polar orthorhombic (Pca21) Hf0.25Zr0.75O2 with Ca on 6.25% of the cation sites and compensating vacancies on 3.12% of the O sites, stress-free, one quasi-random Zr23Hf7Ca2O62 cell, uniform polarization reversal with the polar and spacer layers swapping roles by r2SCAN+rVV10 => mean anion displacement relative to the cations 0.485 angstrom, anion effective charge Z_eff averaged over its displacement -1.98 e
Pca2₁ Hf0.5Zr0.5O2:C (1.56% anion-site substitution, 1.56% of O sites vacant for charge compensation), fully relaxed at zero stress, one Hf16Zr16CO62 special quasirandom structure, uniform switching path that exchanges the polar and spacer layers by r2SCAN+rVV10 => mean anion displacement relative to the cations 0.524 angstrom, anion effective charge Z_eff averaged over its displacement -1.99 e
polar orthorhombic (Pca21) ZrO2 with Ge on 3.12% of the cation sites and Ce on 3.12% of the cation sites, stress-free, one quasi-random Zr30GeCeO64 cell, uniform polarization reversal with oxygen crossing the cation planes, through Pbcm by r2SCAN+rVV10 => mean anion displacement relative to the cations 0.754 angstrom, anion effective charge Z_eff averaged over its displacement -2.03 e
polar orthorhombic (Pca21) HfO2 with In on 6.25% of the cation sites and compensating vacancies on 1.56% of the O sites, (111) film at +2% biaxial strain, one quasi-random Hf30In2O63 cell, uniform polarization reversal with oxygen crossing the cation planes, through Pbcm by r2SCAN+rVV10 => mean anion displacement relative to the cations 0.753 angstrom, anion effective charge Z_eff averaged over its displacement -2.05 e
polar orthorhombic (Pca21) ZrO2 with Nd on 6.25% of the cation sites and compensating vacancies on 1.56% of the O sites, (111) film at -2% biaxial strain, one quasi-random Zr30Nd2O63 cell, uniform polarization reversal with the polar and spacer layers swapping roles by r2SCAN+rVV10 => mean anion displacement relative to the cations 0.547 angstrom, anion effective charge Z_eff averaged over its displacement -1.98 e
polar o-Hf0.5Zr0.5O2 with 6.25% of the cations replaced by Lu and 1.56% of the O sites left vacant as compensation, biaxially strained (-2%) (111) film, single Hf15Zr15Lu2O63 SQS, coherent polarization reversal, O-crossing path through Pbcm (cation planes traversed) by r2SCAN+rVV10 => mean anion displacement relative to the cations 0.680 angstrom, anion effective charge Z_eff averaged over its displacement -2.02 e
polar o-Hf0.5Zr0.5O2 with 6.25% of the cations replaced by Er and 1.56% of the O sites left vacant as compensation, biaxially strained (+2%) (111) film, single Hf15Zr15Er2O63 SQS, coherent polarization reversal, O-crossing path through Pbcm (cation planes traversed) by r2SCAN+rVV10 => mean anion displacement relative to the cations 0.757 angstrom, anion effective charge Z_eff averaged over its displacement -2.02 e
polar o-HfO2 with 6.25% of the cations replaced by Y and 1.56% of the O sites left vacant as compensation, biaxially strained (-2%) (111) film, single Hf30Y2O63 SQS, coherent polarization reversal, O-crossing path through Pbcm (cation planes traversed) by r2SCAN+rVV10 => mean anion displacement relative to the cations 0.677 angstrom, anion effective charge Z_eff averaged over its displacement -2.03 e
polar o-Hf0.5Zr0.5O2 with 3.12% of the cations replaced by Sr and 1.56% of the O sites left vacant as compensation, biaxially strained (+2%) (001) film, single Zr16Hf15SrO63 SQS, coherent polarization reversal, O-crossing path through Pbcm (cation planes traversed) by r2SCAN+rVV10 => mean anion displacement relative to the cations 0.723 angstrom, anion effective charge Z_eff averaged over its displacement -2.08 e
wurtzite GaN with Li on 2.08% of the cation sites and Si on 4.17% of the cation sites, stress-free, one quasi-random Ga45Si2LiN48 cell, uniform polarization reversal through the layered hexagonal structure by r2SCAN+rVV10 => mean anion displacement relative to the cations 1.269 angstrom, anion effective charge Z_eff averaged over its displacement -2.97 e
wurtzite Al0.67Sc0.33N with As on 4.17% of the anion sites, stress-free, one quasi-random Al32Sc16N46As2 cell, uniform polarization reversal through the layered hexagonal structure by r2SCAN+rVV10 => mean anion displacement relative to the cations 1.098 angstrom, anion effective charge Z_eff averaged over its displacement -2.98 e
polar orthorhombic (Pca21) ZrO2 with N on 3.12% of the anion sites and Cl on 3.12% of the anion sites, stress-free, Zr32O60N2Cl2 cell, uniform polarization reversal through the tetragonal structure by r2SCAN+rVV10 => mean anion displacement relative to the cations 0.596 angstrom, anion effective charge Z_eff averaged over its displacement -1.86 e